Computed values

layered hexagonal ZnO doped with 8.33 cat% Cd, held flat, fully relaxed Zn44Cd4O48 supercell, one special quasi-random structure by HSE06 on r2SCAN+rVV10 geometries (remark: not checked against measurements) => total energy relative to the wurtzite structure 128.4 meV per formula unit
B-doped rocksalt Al0.67Sc0.33N with 16.7% of the cation sites substituted, fully relaxed Al24Sc16B8N48 supercell, one special quasi-random structure by DFT-LDA (remark: the same calculation in r2SCAN+rVV10 missed its lab check) => total energy relative to the wurtzite structure 65.2 meV per formula unit